Simulation summary

* c-Si, O(Si), q = +1, C2v: RPBE at r2SCAN's lattice ⟨d(O–Si)⟩ (defect O, 2 neighbors, 64-site cell, 1 k-point) 1.739 Å